Relaxed structures from a DFT study of Sn at the Σ13 (431)[-111] symmetric tilt grain boundary in bcc Mo

They can include metastable forms and reference structures, such as a clean host or a free molecule. Learned potentials proposed many of the starting structures, and made any amorphous part.

A bicrystal and its third vector (Mo159Sn), relaxed in r2SCAN:
160
Lattice="10.9146 0 -0.0079 -4.5478 9.2756 0.0036 -0.0184 0.0008 25.2361" pbc="T T T"
Mo 1.442 1.669 0.619
Mo 4.169 1.669 0.619
Mo 6.897 1.669 0.619
Mo 9.627 1.669 0.618
Mo -2.057 4.206 0.897
Mo 0.669 4.208 0.895
Mo 3.4 4.208 0.898
Mo 6.129 4.206 0.894
Mo -2.871 6.835 1.724
Mo -0.144 6.833 1.726
Mo 2.587 6.836 1.717
Mo 5.316 6.839 1.717
Mo -3.896 9.243 2.332
Mo -1.167 9.241 2.333
Mo 1.562 9.242 2.324
Mo 4.29 9.243 2.326
Mo 2.456 2.519 2.945
Mo 5.186 2.519 2.946
Mo 7.914 2.518 2.947
Mo -0.273 2.519 2.952
Mo -1.124 4.975 3.465
Mo 1.605 4.975 3.458
Mo 4.332 4.973 3.455
Mo 7.063 4.974 3.452
Mo -2.06 7.482 4.172
Mo 0.674 7.478 4.167
Mo 3.4 7.481 4.157
Mo 6.129 7.475 4.155
Mo 1.576 0.707 4.775
Mo 4.306 0.707 4.773
Mo 7.034 0.708 4.774
Mo 9.766 0.706 4.778
Mo 0.656 3.209 5.379
Mo 3.383 3.208 5.382
Mo 6.111 3.21 5.381
Mo 8.84 3.211 5.379
Mo -0.221 5.696 5.974
Mo 2.508 5.695 5.971
Mo 5.239 5.703 5.961
Mo 7.964 5.695 5.968
Mo -1.155 8.208 6.639
Mo 1.567 8.211 6.64
Mo 4.3 8.212 6.636
Mo -3.886 8.216 6.656
Mo -0.222 1.426 7.238
Mo 2.51 1.424 7.227
Mo 5.239 1.422 7.231
Mo 7.969 1.423 7.23
Mo 1.581 3.926 7.833
Mo 4.319 3.922 7.833
Mo 7.041 3.921 7.834
Mo -1.133 3.918 7.851
Mo -2.057 6.42 8.442
Mo 0.675 6.431 8.443
Mo 3.405 6.424 8.44
Mo 6.122 6.42 8.442
Mo -2.997 8.912 9.115
Mo 2.485 8.931 9.14
Mo -0.264 8.936 9.152
Mo 5.19 8.93 9.157
Mo 0.721 2.099 9.688
Mo 3.436 2.139 9.653
Mo 6.174 2.114 9.666
Mo 8.89 2.12 9.667
Mo -0.225 4.682 10.295
Mo 2.518 4.687 10.265
Mo 5.25 4.669 10.296
Mo 7.967 4.659 10.278
Mo -1.257 7.052 10.868
Mo 1.495 7.084 10.882
Mo 4.204 7.072 10.895
Mo 6.933 7.062 10.89
Mo 5.349 0.435 11.7
Mo 7.971 0.434 11.723
Mo 10.6 0.403 11.735
Sn 2.54 0.454 11.897
Mo -1.022 2.966 12.008
Mo 4.447 2.967 11.998
Mo 7.183 2.978 12.004
Mo 1.708 3.111 12.014
Mo -0.581 7.598 13.24
Mo 2.149 7.59 13.239
Mo 4.865 7.582 13.242
Mo -3.332 7.542 13.267
Mo 5.63 5.045 13.522
Mo 2.913 5.054 13.535
Mo 8.375 5.05 13.531
Mo 0.168 5.084 13.559
Mo 6.471 2.435 14.34
Mo 9.195 2.433 14.34
Mo 1.012 2.458 14.353
Mo 3.745 2.454 14.365
Mo 7.482 0.026 14.944
Mo 2.02 0.023 14.974
Mo 4.758 0.031 14.96
Mo 10.209 0.03 14.951
Mo 6.583 6.742 15.57
Mo -1.596 6.755 15.588
Mo 1.125 6.753 15.574
Mo 3.857 6.751 15.577
Mo -0.747 4.293 16.1
Mo 1.978 4.297 16.095
Mo 4.709 4.288 16.086
Mo 7.443 4.291 16.088
Mo 0.182 1.794 16.794
Mo 2.915 1.792 16.8
Mo 5.648 1.787 16.793
Mo 8.374 1.788 16.788
Mo -3.446 8.568 17.4
Mo -0.719 8.563 17.414
Mo 2.007 8.563 17.401
Mo 4.737 8.561 17.4
Mo -2.527 6.061 18.016
Mo 0.202 6.062 18.02
Mo 2.93 6.061 18.01
Mo 5.662 6.061 18.013
Mo -1.65 3.573 18.608
Mo 1.078 3.573 18.603
Mo 3.809 3.572 18.599
Mo 6.539 3.572 18.598
Mo 2.017 1.061 19.271
Mo 4.747 1.06 19.271
Mo 7.475 1.06 19.269
Mo 10.204 1.06 19.267
Mo -1.656 7.848 19.865
Mo 1.076 7.849 19.859
Mo 3.804 7.85 19.858
Mo 6.531 7.847 19.861
Mo -0.732 5.346 20.473
Mo 1.999 5.345 20.465
Mo 4.727 5.344 20.466
Mo 7.455 5.345 20.467
Mo 0.182 2.842 21.086
Mo 2.911 2.842 21.08
Mo 5.64 2.842 21.077
Mo 8.37 2.842 21.077
Mo 1.113 0.339 21.78
Mo 3.843 0.338 21.781
Mo 6.573 0.339 21.781
Mo 9.3 0.339 21.782
Mo -2.58 7.158 22.3
Mo 0.149 7.157 22.3
Mo 2.878 7.157 22.292
Mo 5.606 7.159 22.291
Mo -1.657 4.607 22.924
Mo 1.072 4.606 22.914
Mo 3.804 4.605 22.916
Mo 6.532 4.605 22.915
Mo -0.633 2.199 23.529
Mo 2.096 2.199 23.52
Mo 4.826 2.197 23.522
Mo 7.552 2.198 23.521
Mo -1.637 8.848 24.346
Mo 1.092 8.85 24.341
Mo 3.819 8.846 24.343
Mo 6.547 8.847 24.341
Mo -0.868 6.312 24.625
Mo 1.859 6.31 24.619
Mo 4.586 6.308 24.62
Mo 7.314 6.313 24.619

A bicrystal and its third vector (Mo39Sn), relaxed in r2SCAN:
40
Lattice="2.7287 0 -0.0027 0.9095 9.2756 -0.0027 -0.0248 -0.0048 25.328" pbc="T T T"
Mo 1.445 1.677 0.617
Mo 0.682 4.219 0.89
Mo 2.589 6.846 1.714
Mo 1.562 9.248 2.318
Mo 2.457 2.526 2.942
Mo 1.607 4.979 3.452
Mo 3.398 7.486 4.153
Mo 1.584 0.713 4.772
Mo 0.656 3.217 5.382
Mo 2.515 5.706 5.964
Mo 1.578 8.221 6.644
Mo 2.509 1.433 7.22
Mo 1.582 3.92 7.842
Mo 0.664 6.406 8.427
Mo 2.453 8.92 9.098
Mo 0.718 2.136 9.651
Mo 2.526 4.686 10.31
Mo 1.466 7.061 10.859
Sn 2.627 0.423 11.94
Mo 1.769 3.062 12.058
Mo 2.092 7.508 13.308
Mo 2.859 5.025 13.627
Mo 1.036 2.466 14.457
Mo 2.017 0.022 15.045
Mo 1.112 6.741 15.652
Mo 1.963 4.287 16.18
Mo 0.182 1.785 16.89
Mo 2.002 8.56 17.474
Mo 2.918 6.062 18.098
Mo 1.067 3.568 18.689
Mo 2.007 1.055 19.355
Mo 1.059 7.846 19.948
Mo 1.985 5.342 20.555
Mo 2.898 2.84 21.167
Mo 1.1 0.336 21.869
Mo 2.865 7.154 22.377
Mo 1.06 4.602 23.005
Mo 2.081 2.195 23.609
Mo 1.078 8.845 24.427
Mo 1.841 6.307 24.706
